Calculated properties

compound, case, theory, remark, result
ligand-transfer intermediate in the gas-phase reaction TiBr4 + AlH3 → TiHBr3 + AlH2Br, "spin multiplicity 1, containing both the breaking and the forming bonds", PBE0-D3(BJ)//ωB97X-D3(BJ), not checked against measurements, enthalpy relative to the separated reactants at 298 K -83.6 kJ/mol
clean Pt(111) surface, "reaction BuSH → SBu* + H* (by S-H scission; BuSH = butanethiol), supercell area of 1.07 nm²", r²SCAN+rVV10, its electronic state is in doubt, Bader charge on the reacting Pt atom in the transition state 0.04 e; Bader charge on the reacting S atom in the transition state -0.03 e; Bader charge on the reacting H atom in the transition state 0.10 e